Simulation summary

Compound & Space group & Functional & Lowest optical phonon at the zone centre (negative if imaginary) [cm⁻¹] \\
\hline
TaSiC2 & P63mc & SevenNet-l3i5 (machine-learned potential) & 59.06 \\
Ti₂CuAl₃ & No. 8 & EAM (force field) & 116.3 \\
TiIrSi₂ & No. 11 & PET-MAD-S 1.6 (machine-learned potential) & 90.06 \\
TiV3Al2C2 & P3m1 & PET-OMat-S (machine-learned potential) & 100.8 \\